Simulation summary

Calculations on the gas-phase electron-impact ion-pair formation CF3COOH + e⁻ → CF3CO2⁺ (weakly bound complex) + H⁻ + e⁻ (parent molecule: trifluoroacetic acid) with CCSD(T)//ωB97X-D3(BJ) (remark: not checked against measurements) yield a thermochemical reaction threshold ΔE(0 K) of 11.63 eV.
Calculations on the formation of 2 H* from surface-bound H2 on the (110) facet of Mo with (CH3)3CN already adsorbed at an areal density of 2.9 nm⁻² (cell cross-section 1.75 nm^2) with optB88-vdW//rev-vdW-DF2 (remark: the same calculation in rev-vdW-DF2 missed its lab check on clean surfaces' barriers; the clean surface's cell may differ in width) yield a difference in gas-referenced transition-state energy between the covered and clean surfaces (covered − clean) of 0.01 eV.
With PBE0-D3(BJ) on r2SCAN+rVV10 geometries, we obtain for one H2 molecule in amorphous hydrogenated silicon nitride (SiN:H) with 20 atomic percent hydrogen (simulation cell Si44N62H26) (energetically preferred site in one glass model, centered 2.2 Å from the nearest atom of the unperturbed network, closest approach H–H at 2.15 Å) (remark: not checked against measurements; the glass is a bond-switching model) an incorporation energy E_inc (free-gas reference, negative means bound) of -0.05 eV.
Calculations on (001)-oriented polar orthorhombic Hf0.5Zr0.5O2 (space group Pca2_1) between short-circuited (110)-oriented tungsten electrodes (8 cation planes thick, ordered alloy, bcc W strained to fit the film, abrupt single-domain model, polarization counted from cubic fluorite, with 1/2 O added and 1/2 H added for each outermost cation at its top interface, polarized away from the top interface, at the interface that the polarization points toward) with r2SCAN+rVV10 (remark: not checked against measurements) yield an areal density of contacts between oxygen in the film and tungsten in the electrode of 8.8 per nm², a minimum distance between O in the film and W in the electrode of 2.02 Å, an average O–W contact length (O in the film, W in the electrode) of 2.09 Å, an areal density of contacts between zirconium in the film and tungsten in the electrode of 15.1 per nm², a minimum distance between Zr in the film and W in the electrode of 2.82 Å and an average Zr–W contact length (Zr in the film, W in the electrode) of 3.26 Å.
With PBEsol + Landauer transport, we obtain for the fcc Ir(111) / D022 Al3Ti(112) junction (written bottom/top, 13:3 surface unit cells matched, mismatch strain up to 2.3%, each crystal twisted by 21° from the previous one (close-packed rows)) (remark: the same calculation in r2SCAN missed its lab check on sharp joins of pure metals; an idealized interface) a Sharvin-corrected specific resistance of 1.49 fΩ m², an electron reflection coefficient R (mean), bottom Ir side incidence of 81.0 %, an averaged electron reflection probability from the overlying Al3Ti side of 28.1 % and an area-normalised Landauer conductance, G/A of 0.3651 ×10¹⁵ S/m².
Calculations on the recoil ejection of SiH from the surface of Si(110), with one H on each top Si atom (kick along the outward normal to the group SiH as a whole, which has 3 Si-Si bonds to the surface and whose Si lies 1.22 Å below the highest atom, 1.25 nm² cell at 0 K) with r²SCAN yield a mean length of its Si-Si bonds to the surface (before the kick) of 2.34 Å, a Si-H bond length within the group (before the kick) of 1.49 Å and a net charge of the group from Bader analysis before the impulse of -0.07 e.
Calculations on an ordered monolayer of the phosphonic acid C8H19O3P (R-PO(OH)2 → RPO3H* + H*, R = octyl, H* on a surface anion) on bare m-HfO2(001) surface with BEEF-vdW on rev-vdW-DF2 geometries (remark: this kind of calculation missed its lab check; at one density or more, protons moved, so the layer isn't quite the equation's product; at one density or more, includes a rearrangement of the surface) yield an energetically most favourable coverage on a per-molecule basis, of 2.53 and 3.79 of 2.53 molecules/nm².
Calculations on a Zn atom (bonded to 4 O; 3.15 Å from the defect) at interstitial H (charge -1; as H on metal; nearest metals In at 1.8 Å, Ga at 2.8 Å, In at 3.1 Å, In at 3.1 Å and Zn at 3.2 Å) in amorphous InGaZnO4 of low density (4.75 g/cm³) with r²SCAN (remark: such values missed their lab check; a learned potential made the glass; usually not the lowest form at this charge) yield a C_Q(⁶⁷Zn) of -17.9 MHz and a quadrupolar asymmetry parameter ηQ of 0.60.